Calculated properties

| crystal | symmetry | system | theory | remark | result |
|---|---|---|---|---|---|
| monoclinic P21/c HfO₂ with 12.5% cation-site Lu doping and 3.12% of O sites vacant for charge compensation | - | unstressed, disorder represented by a single Hf₂₈Lu₄O₆₂ quasirandom cell | r2SCAN+rVV10 | - | beta angle of the monoclinic unit cell 99.3 degrees; volume per cation 34.86 Å^3 |
| atomic Br adsorbed on Si/Ti-terminated C54-TiSi2(131) (axes a < b < c) | - | - | RPBE//rev-vdW-DF2 | the same calculation in rev-vdW-DF2 missed its lab check | E_ads (negative if bound) -3.31 eV; formation energy ΔE_f with respect to gaseous HBr and H₂ -1.72 eV |
| the aqueous conversion of [Ce(H3SiO4)(H2O)7]³⁺ (square antiprismatic, singlet, ligand bound by 1 O, protonated at O ×3) to [Ce(H3SiO4)(H2O)8]³⁺ (tricapped trigonal prismatic, singlet, ligand bound by 1 O, protonated at O ×3) | - | balanced by liquid water; ligand, in any protonation state: silicate | LC-ωPBE-D3(BJ)/SMD//B3LYP-D4 with no outer waters | not checked against measurements | standard Gibbs free energy change at 25 °C 14.2 kJ mol⁻¹ |
| polar o-Hf₀.₅Zr₀.₅O₂ with 6.25% of the cations replaced by Ce | - | coherent with the (001) plane of the polar phase at -2% biaxial strain, in its own most stable orientation, one SQS supercell (Hf₁₅Zr₁₅Ce₂O₆₄) | DFT (PBEsol) | not checked against measurements | relative energy with respect to the ferroelectric Pca2_1 film -22.9 meV per formula unit |
| ZnInGaO₄ (IGZO) | R3m | Co_Ga center | hybrid DFT (HSE06) | this method missed its lab check on levels | zero-phonon line (ZPL) for hole capture at q = -1 2.04 eV; Franck–Condon shift for hole capture at charge -1 1.10 eV; average phonon energy for hole capture in charge state -1 61 meV; Huang–Rhys factor S (lower bound, hole capture, q = -1) 18.0; classical barrier ΔE_b for non-radiative hole capture in the -1 charge state 0.20 eV; photoluminescence peak energy for radiative recombination of a valence-band hole with the defect in charge state -1 0.94 eV |
| Y-doped wurtzite Ga₀.₇₅Sc₀.₂₅N with Y on 12.5% of cation sites | - | unstressed, disorder represented by a single Ga₃₀Sc₁₂Y₆N₄₈ quasirandom cell | hybrid DFT (HSE06) | not checked against measurements | open-circuit longitudinal sound velocity along the c axis 6.75 km/s |
| the gas-phase reaction Sn(OiPr)4 + NH3 → Sn(NH2)(OiPr)3 + iPrOH | - | - | ωB97M-V//PBE0-D3(BJ) | not checked against measurements; the saddle lies below the separated products; the barrier from the reactants' complex may be much higher | ΔH^‡ at 298 K for one step, referenced to isolated reactants 14.6 kJ mol⁻¹; apparent Gibbs free energy barrier of the single step at 298 K and 1 bar, relative to infinitely separated reactants 59 kJ mol⁻¹; apparent Gibbs free energy barrier of the single step at 500 K and 1 bar, relative to infinitely separated reactants 90 kJ mol⁻¹; apparent Gibbs free energy barrier of the single step at 700 K and 1 bar, relative to infinitely separated reactants 119 kJ mol⁻¹ |
| Mo(HCl)NCl* on the Mo/N-terminated β-Mo₂N(001) surface | - | - | rev-vdW-DF2 | this method missed its lab check | ΔE_form (ref. Mo(s), HCl(g), NH₃(g), H₂(g)) -1.52 eV |
| α-cristobalite SiO2(101) with 4.9 single silanols per nm² | - | etch step (*O)3HfF + HCl(g) → (*O)2HfClF···*OH (HCl adding across the Hf-O back bond; Hf in place of the reacting Si atom), 1.63 nm² cell | transition-state theory on r2SCAN+rVV10 | this method missed its lab check on barriers; a lower adsorbed state, with the proton already passed, may exist | common logarithm of the rate coefficient in s⁻¹ for crossing the barrier from the adsorbed state at 25 °C 8.9; common logarithm of the rate coefficient in s⁻¹ for crossing the barrier from the adsorbed state at 250 °C 10.3; common logarithm of the rate coefficient in s⁻¹ for crossing the barrier from the adsorbed state at 600 °C 11.0 |
| amorphous mixed oxide of indium, gallium and zinc in the atomic proportions 2:1:3 | - | Zn atom (bonded to 4 O at 1.90 to 2.05 Å), defect-free, melt-quenched sample 2 | r2SCAN with semicore states | such values missed their lab check; a learned potential made the glass | ⁶⁷Zn quadrupolar coupling constant C_Q -22.9 MHz |
| bare (111)-oriented copper surface | - | reacted FNO (split into F (on Cu) and NO (on Cu)), surface coverage 1.14 nm⁻² | r2SCAN on r2SCAN+rVV10 geometries | other products may be lower | work function after adsorption 5.24 eV |
| Ni3Si | Pm-3m | slip by 1/2[1-10] on (111), between atomic planes 2.00 Å apart | LDA on r2SCAN geometries | not checked against measurements | unstable stacking fault energy γ_usf with in-plane relaxation also allowed 956 mJ/m² |
| substrate-free 1L 2H-MoTe₂ with one In adatom | - | - | hybrid DFT (HSE06) | the spin is unsure; may be a broken-symmetry spin state; such sites, shapes and spins missed their lab check | M_tot (spin only, q = -1) 0.0 μB |
| vapor-phase conversion of GeH₄ and Al(CH₃)₃ into GeH₃CH₃ and AlH(CH₃)₂ by exchange of ligands | - | - | r2SCAN-D4//ωB97X-D3(BJ) | not checked against measurements | Δ_rH(298 K) 19.0 kJ mol⁻¹ |
| Ir(111), with a quarter layer of O in fcc hollows (2×2) | - | surface Ir atom (bonded to 9 Ir, and to C of the adsorbate; 1.0 Å below the adsorbate-free surface's top heavy atom) beside reacted W(CO)6 (split into C4O4W (on Ir and O) and 2 × CO (on Ir)), coverage 0.98 per nm² | r2SCAN+rVV10 | other products may be lower | minimum bond distance r_min(Ir–Ir) 2.69 Å; length of the longest iridium–iridium bond 2.87 Å; d(Ir–C_ads) 2.05 Å |
| gas-phase electron-impact dissociative ionization e + ZrOI₂ → ZrI₂⁺ + O + 2e | - | - | r2SCAN-D4//ωB97X-D3(BJ) | not checked against measurements | thermodynamic energy threshold E_thr at 0 K 14.57 eV |
| Rh (elemental rhodium) | - | V_Rh–Ge_Rh pair, minimum-energy geometry along the jump path | DFT (r2SCAN) | the same calculation in PBEsol missed its lab check | Ω_rel -4.5 Å^3 |
| interstitially dissolved F at the Σ3 (112)[1-10] symmetric tilt grain boundary in CsCl-type RuAl | - | segregant areal density 1.15 nm^-2 | LAK + Landauer transport | the same calculation in r2SCAN missed its lab check on pure metals' clean boundaries; may not be converged | ΔRA relative to the clean boundary 0.139 fΩ m²; areal resistance 0.836 fΩ m²; mean electron reflectivity 53.3 %; specific Landauer conductance (per unit area) 0.6373 ×10¹⁵ S/m² |
| Pd2Sn | Pnma | r2SCAN structure, axes b < a < c | DFT (PBEsol) | - | areal ballistic conductance for transport normal to the (111) plane 0.553 ×10¹⁵ S/m² |
| amorphous mixed oxide of indium, gallium and zinc in the atomic proportions 5:1:3 | - | O atom (bonded to 2 In and 2 Zn; 3.58 Å from the defect) at interstitial H (charge -1; as H on metal; nearest metals Zn at 1.7 Å, In at 1.7 Å, Zn at 2.5 Å, In at 3.1 Å and In at 3.3 Å) | LAK on r2SCAN geometries | such values missed their lab check; a learned potential made the glass; usually not the lowest form at this charge | ¹⁷O quadrupolar coupling constant C_Q 2.04 MHz |
| NbB₂ (niobium diboride) | P6/mmm | Nb vacancy hopping, diffusion of a constituent element | DFT (r2SCAN) | - | ΔV_rel (ground state) -4.6 Å^3; saddle-point relaxation volume 2.5 Å^3 |
| LuPt2Si2 | I4/mmm | - | DFT (r2SCAN) | not checked against measurements; the lattice has imaginary phonons at 295 K in one or more functionals | open-sheet share of the Fermi surface area 74 %; closed hole pocket share of the Fermi surface area 25 % |
| Ir(cyclo[C(CHCH3)CHCHCHCH])(cod) adsorbed on Al/Ir-terminated IrAl(110) | - | cod: 1,5-cyclooctadiene | optB88-vdW//rev-vdW-DF2 | the same calculation in rev-vdW-DF2 missed its lab check | ΔE_f (vs. Ir(s), CH₄(g), H₂(g)) 13.64 eV |
| chromium–strontium neutral-atom pair in isolation | - | energetically most favorable electronic state identified | scalar-relativistic r2SCAN | - | gap from the lowest to the next electron configuration found with the atoms 1.1 Å apart 0.05 eV; gap from the lowest to the next electron configuration found with the atoms 1.2 Å apart 0.14 eV; gap from the lowest to the next electron configuration found with the atoms 1.3 Å apart 0.46 eV; gap from the lowest to the next electron configuration found with the atoms 1.4 Å apart 0.65 eV; gap from the lowest to the next electron configuration found with the atoms 1.5 Å apart 0.63 eV; gap from the lowest to the next electron configuration found with the atoms 1.6 Å apart 0.26 eV |